DFT results

- gaseous IrO(acac)(CO)2, acac: acetylacetonate: ωB97X-D3(BJ) molecular dipole moment 5.47 D